First-principles data

An O atom (bonded to 3 In and 1 Ga; to 3 In without the defect; 2.74 Å from the defect) at interstitial H (charge -1; as H on metal; nearest metals Ga at 1.8 Å, In at 1.9 Å, Ga at 2.7 Å, Zn at 3.0 Å and In at 3.1 Å) in InGaZnO4 (amorphous) was studied in r²SCAN (remark: not checked against measurements; a learned potential made the glass; usually not the lowest form at this charge; without the cell's charged background, about 0.2 eV higher per unit of positive charge; with the core hole its sign may differ), where its O 1s binding energy shift in the initial-state approximation, relative to the O mean in the pristine film equals -0.38 eV and its initial-state contribution to the O 1s binding energy shift, referenced to the same atom with no defect present equals 0.14 eV.